formula	space group	system	functional	remark	result
C2H5 adsorbed on Mo(110) precovered with 1.1 PhMe per nm²	-	lateral cell area: 1.75 nm²	rev-vdW-DF2	-	shortest C–Mo bond length between adsorbate and surface 2.27 Å; shortest H–Mo bond length between adsorbate and surface 2.08 Å; maximum C-H bond length within the adsorbate 1.16 Å; C–C bond length in the adsorbate 1.52 Å
InAl3As4	P-43m	K on In's site, an ordered alloy	HSE06	-	shortest K–As separation, defect charge -2 2.89 Å; off-center distance of the K dopant, charge state -2 0.59 Å
Mg-doped Σ3 (112)[1-10] symmetric tilt grain boundary of fcc Ir	-	GB solute coverage = 1.38 atoms nm⁻²	r²SCAN	this method missed its lab check	most negative segregation energy among the sites, from the most stable site in bulk Ir (negative = attractive) -0.09 eV
OsAl	Pm-3m	titanium diffusion by exchange with a vacancy, solute Ti substituted for Os plus an Os vacancy as the starting pair, whose minimum-energy configuration has Ti on the Al site, rich conditions bounded by the pure elements or by vacancies forming spontaneously, ignoring competing phases	PBEsol on r2SCAN geometries	the same calculation in r2SCAN missed its lab check; an upper bound; diffusion in real samples may be far faster	Os-rich activation energy for diffusion via equilibrium vacancies 4.14 eV; Al-rich activation energy for diffusion via equilibrium vacancies 3.44 eV
5-fold site on the GaF3(01-12) surface	-	reaction Ga(acnac)3* → Ga vacancy + Ga(acnac)3(g) (acnac = 4-iminopent-2-en-2-olate) at a top Ga atom (originally bonded to 5 F), A = 2.01 nm² per surface cell	r2SCAN+rVV10	not checked against measurements; a state may be metastable	etch product desorption energy 4.47 eV
the reaction AlH2F* → AlHF* + H* on Al/Ru-terminated RuAl(110)	-	-	rev-vdW-DF2	-	aluminum-hydrogen distance in the activated complex (bond being broken) 2.44 Å; transition-state imaginary-mode wavenumber with immobile slab atoms, sign dropped 375 cm-1; net atomic Bader charges summed over the adsorbate in the transition state 0.58 e; ΔE_ZPE‡ for the forward reaction -0.04 eV
uncovered (0001) face of ruthenium	-	band of the skeletal bend at C bonded to O and W (mixed with the skeletal bend at C bonded to O, two Ru and W; skeletal bend at W bonded to five C and four Ru; the lower in wavenumber of 2 such; 2 modes per cell) at the reacting site before the step W(CO)5* → W(CO)4* + CO* (earlier: W(CO)6 dissociates at its bond to CO), A_cell = 1.0 nm²	r2SCAN+rVV10	such values missed their lab check in r2SCAN+rVV10	intensity-weighted band center in the harmonic approximation 369 cm-1
Ge segregant at the N-terminated Rh(111)/TiN(111) coincidence interface	-	solute coverage 1 atom per 1.00 nm², 16:13 coincidence cell, 13.9° rotation, TiN strained -0.4% and -0.4%	r²SCAN	not checked against measurements; an idealized interface, with no sites tried inside the TiN	min E_seg vs. substitutional solute in bulk Rh (E_seg < 0: segregation favored) -0.23 eV
cluster of 6 In atoms on the bare GaAs(110) surface	-	lowest-energy geometry found, no chemical reaction with the support	r2SCAN+rVV10	this method missed its lab check; the flat form isn't level	binding energy per atom relative to isolated adatoms (positive = bound) 0.39 eV; per-atom atomization energy of the supported cluster, to free atoms and the bare surface 2.47 eV; energy to split into supported clusters of 4 and 2 atoms 1.00 eV; energy to split into supported clusters of 3 and 3 atoms 1.01 eV
niobium disilicide	P6222	isolated [2-1-10] nanowire with a diameter of 1.18 nm, made, 36-atom Nb12Si24 repeat unit	r²SCAN	partly reconstructed from the ideal cut; magnetic here, unlike the bulk, perhaps spuriously	average relaxation-induced bond strain with respect to the ideal as-cut geometry -1.0 %; greatest width of the nanowire between atomic centres 11.7 Å
reaction Rh(MeCp)(chd)* → Rh(cyclo[C(CH2)CHCHCHCH])(chd)* + H* on Rh(100)	-	chd: 1,3-cyclohexadiene	RPBE//rev-vdW-DF2	an adsorbed state has a lower form, perhaps behind a barrier; the reactant is unbound in this method, so this means little	E_a from the adsorbed reactant 0.43 eV
bare (0001) face of hexagonal-phase La2O3	-	etch step COF2(g) → COF (on 1 La and 1 O) + F (on 3 La), with the surface's La-O formed (COF2 breaking its C-F bond), 1.20 nm² slab model	rev-vdW-DF2//r2SCAN+rVV10	not checked against measurements; the adsorbed state is a chemically bound adduct; the path starts from an adduct	adsorption energy E_ads before reaction (negative = exothermic) -1.75 eV
gas-phase oxidative addition CuCp + SiH2Cl2 → CuH(SiHCl2)Cp	-	-	PW6B95-D3(BJ)//ωB97X-D3(BJ)	the same calculation in ωB97M-V missed its lab check on activation energies; part of the path wasn't followed, so the barrier may be higher	TS enthalpy at 298 K relative to the separated reactants, triplet path 157.1 kJ/mol
clean (2 × 1) Si(001) surface	-	band of the rock of NH2 bonded to Ge (one mode per cell) at the reacting site after the step NH3(g) → NH2* + H* (at neighbouring atoms of two dimers in one row (bare Ge and bare Ge)), A_cell = 2.4 nm²	rev-vdW-DF2	the product may have lower forms	harmonic vibrational wavenumber ν̃ 862 cm-1
gaseous CoCp(PH3)	-	name: (cyclopentadienyl)(phosphine)cobalt	G0W0@ωB97X-D3(BJ)//ωB97X-D3(BJ)	not checked against measurements	vertical ionization energy from occupied level 7 (counted from the HOMO, degenerate levels as one) 8.2 eV; vertical ionization energy from occupied level 8 (counted from the HOMO, degenerate levels as one) 8.4 eV; vertical ionization energy from occupied level 9 (counted from the HOMO, degenerate levels as one) 8.4 eV; vertical ionization energy from occupied level 10 (counted from the HOMO, degenerate levels as one) 8.5 eV; vertical ionization energy from occupied level 11 (counted from the HOMO, degenerate levels as one) 9.5 eV; vertical ionization energy from occupied level 12 (counted from the HOMO, degenerate levels as one) 9.8 eV
transition state of the gas-phase protolysis Rh(EtCp)(cod) + CH3OH → Rh(CH3O)(cod) + EtCpH	-	singlet path; EtCpH: 1-ethylcyclopentadiene, cod: 1,5-cyclooctadiene	ωB97X-D3(BJ)	-	absolute frequency of the imaginary mode 678 cm-1; Σq_Hirshfeld (atoms of reactant 1) 0.12 e
acetone adsorbed on bare monoclinic ZrO2(-111)	-	coverage 0.75 per nm², intact	r2SCAN+rVV10	a bond of the surface opens	deformation energy of the surface 1.60 eV; deformation energy of the adsorbate 1.93 eV; interaction energy of adsorbate and substrate frozen in their adsorbed geometries -5.17 eV; nonlocal correlation contribution to the adsorption energy (dispersion) -0.34 eV
α-cristobalite SiO2(101) surface with 4.9 single silanol groups per nm²	-	band of the O-H stretch of weakly hydrogen-bonded OH bonded to Si (the higher in wavenumber of 2 such; 2 modes per cell) at the reacting site before the step O-H* + Hf(OEt)4 → O-Hf(OEt)3* + EtOH, A_cell = 1.6 nm²	r2SCAN+rVV10	not checked against measurements	infrared band strength per cell for out-of-plane polarisation 8.9 km/mol
In2O3 (amorphous)	-	O atom (bonded to 4 In; 2.65 Å from the defect) at an O vacancy with one H 2.8 Å away (charge -1; as H on metal; the missing O was bonded to 4 In; the metals nearest to the vacant site are In at 1.8 Å, In at 2.1 Å, In at 2.1 Å, In at 2.6 Å and In at 3.7 Å)	r²SCAN	not checked against measurements; a learned potential made the glass; it may ionize in a larger cell; metals trap two of the electrons, and in HSE06 such forms are almost never as stable as charge +1; without the cell's charged background, about 0.2 eV higher per unit of positive charge; with the core hole its sign may differ	O 1s binding energy shift in the initial-state approximation, relative to the O mean in the pristine film 0.32 eV; initial-state ΔBE(O 1s) vs. the same atom without the defect 0.04 eV
θ-alumina	-	v(O)-Hf(Al), charge 0, spin 1/2, on the Al site with 6 O at a mean 1.93 Å and the O site with 3 Al at a mean 1.79 Å, about Cs symmetry, nucleus: O with 3 Al at 1.79 to 2.03 Å and 1 Hf at 2.15 Å, 2.15 Å from the atom with the most spin, mean of 2 alike	r2SCAN on HSE06 geometries	-	¹⁷O NQCC -1.28 MHz; atomic spin population (Voronoi partitioning) 0.029 electrons
trisilylamine adsorbed on Ge(100)-(2×1), with one OH and one H on each dimer, and every OH on the same side of the row	-	coverage 0.78 × 10¹⁴ cm⁻², molecular state	r2SCAN+rVV10	at best metastable, as a reacted form is lower in r2SCAN+rVV10	deformation energy of the surface 0.04 eV; deformation energy of the adsorbate 0.15 eV; interaction energy of adsorbate and substrate frozen in their adsorbed geometries -0.81 eV; nonlocal correlation contribution to the adsorption energy (dispersion) -0.37 eV
SiMe2(NMe2)2 adsorbed on bare β-Si3N4(0001)	-	coverage 0.67 per nm², reacted: split into SiC6H17N2 (on N and Si) and H (on N), 1 C-H bond opened	HSE06-D3//r2SCAN+rVV10	not checked against measurements; the surface is metastable, as it has a lower form; other products may be lower	reaction energy for chemisorption from the gas, with reaction at the surface (negative = exothermic) -5.78 eV
N vacancy close to the GaN(1-100)/SiO2 interface	-	d_int = 0.5 Å in GaN (interface #1), 1NN shell: 3 Ga, 1 Si	r²SCAN	one site in one model; the defect moves or rebonds away from this site; includes a wider rearrangement of the stack; the same calculation in HSE06 missed its lab check	+3/+1 CTL relative to the GaN VBM 1.10 eV
a-GaZnO (Ga:Zn = 5:1)	-	Ga atom (bonded to 5 O; 2.52 Å from the defect) at interstitial H (charge -1; as a hydroxyl; nearest metals Ga at 2.2 Å, Zn at 2.5 Å, Ga at 2.5 Å, Ga at 2.7 Å and Ga at 3.1 Å)	r²SCAN	such values missed their lab check; a learned potential made the glass; metals trap two of the electrons; includes a lasting rearrangement of the glass	C_Q (e²qQ/h) of ⁷¹Ga -22.4 MHz; quadrupolar asymmetry 0.27
monoclinic hafnium oxide	-	v(O)-C(O), at O sites with 4 Hf neighbors (average 2.20 Å) and 3 Hf neighbors (average 2.08 Å), spin moment 1 μB in the +3 charge state and 0 μB in the +2 charge state, with the +3 charge state in a metastable structure	DD-r2SCAN	it has rearranged away from the named sites; one charge is never the lowest (negative U); such values missed their lab check	spectral width of the emission at T = 0 K (e⁻ capture, initial q = +3) 0.48 eV
interstitial O at the interface between SiO2 and Si0.5Ge0.5(001) strained to the Si lattice	-	in Si0.5Ge0.5, 0.9 Å from interface 2, bonds to 2 Si in charge state 0, to 2 Si in charge state -2	r²SCAN	one site in one model; one charge is only metastable; the defect moves or rebonds away from this site; its depth differs with its charge; the same calculation in HSE06 missed its lab check	0/-2 CTL relative to the Si0.5Ge0.5 VBM 2.00 eV
interstitially incorporated H close to where an amorphous Al2O3 film meets bixbyite-phase In2O3(001)	-	depth 2.1 Å in bixbyite In2O3 (from interface 1), 1 O neighbours at q = +1, 1 In neighbours at q = -1	TASK	one site in one model; not converged with the cell's size; its depth differs with its charge; the same calculation in HSE06 missed its lab check	U_eff (q = 0) -3.26 eV
a shorted capacitor of wurtzite ZnO (0001) between WSi2(110) electrodes	-	8 cation planes thick, tetragonal WSi2 strained to fit the film, abrupt single-domain model	r2SCAN+rVV10	not checked against measurements; the electrode is strained by up to 5.8%; carriers spilled into the film in r2SCAN+rVV10, so barriers and fields reflect a pinned band edge, not the interface	out-of-plane electric field E_z inside the film (negative if antiparallel to P) 6.4 MV/cm
SiH3(NiPr2) on hydroxylated β-Ga2O3(010) (5.8 terminal and 5.8 bridging OH per nm²)	-	coverage 0.73 × 10¹⁴ cm⁻², molecular state	r2SCAN+rVV10	-	deformation energy of the surface 0.05 eV; deformation energy of the adsorbate 0.07 eV; interaction energy of adsorbate and substrate frozen in their adsorbed geometries -1.02 eV; nonlocal correlation contribution to the adsorption energy (dispersion) -0.49 eV
H_i defect in amorphous In-Ta oxide, cation ratio In:Ta = 5:1	-	mean over 3 sites with 1 In + 1 Ta around the site, Fermi level at the conduction band minimum, against ½H2	HSE06	a learned potential made the glass; not checked against measurements; single trapped electrons weren't searched, and may be lower in hybrids	DFE in charge state -1 (hydride only in charge state -1) 1.12 eV
wurtzite AlN co-doped with In (4.17% of cation sites) and Gd (4.17% of cation sites)	-	cell relaxed to zero stress, single Al44In2Gd2N48 SQS, all units switched together via the layered hexagonal phase	PBEsol	the same calculation in r2SCAN+rVV10 missed its lab check; real films switch at far lower fields	E_c,int from the path's maximum slope, forward direction 27.4 MV/cm; theoretical intrinsic coercivity from the steepest slope of the polarization-reversal path, backward 27.0 MV/cm
Mo3Al	Pm-3n	Na in solid solution, element-rich limits at μ_i = μ_i(pure element) or where a vacancy formation energy reaches zero, other compounds neglected	PBEsol on r2SCAN geometries	the same calculation in r2SCAN missed its lab check; this route is in doubt	activation energy for Mo-vacancy-mediated diffusion at equilibrium under Mo-rich conditions, referenced to the most stable site 6.12 eV; Q (V_Mo mechanism, equilibrium, Al-rich, from the most stable site) 5.54 eV